Crystal & Space group & System & Functional & Result \\
\hline
monoclinic HfO2 & P21/c & C on O's site next to Nb on Hf's site, charge +3, on the O site with 3 Hf at 2.04 to 2.14 Å & r2SCAN meta-GGA & Bader charge of one Hf atom 3.1 Å from the defect center 2.64 e; Bader charge of one Hf atom 3.2 Å from the defect center 2.63 e; Bader charge of one Hf atom 3.3 Å from the defect center 2.60 e; Bader charge of one O atom 3.4 Å from the defect center -1.32 e; Bader charge of one O atom 3.8 Å from the defect center -1.29 e; Bader charge of one O atom 3.9 Å from the defect center -1.35 e \\
β-Ga$_{2}$O$_{3}$ & C2/m & magnesium-hafnium pair ($\mathrm{Mg_{Ga}}$–$\mathrm{Hf_{Ga}}$), charge 0, on the Ga site with 6 O at 1.94 to 2.07 Å, atom: Hf with 6 O at 1.97 to 2.19 Å, part of the defect & r2SCAN meta-GGA & ground-state partial charge on hafnium from Bader analysis 2.64 e \\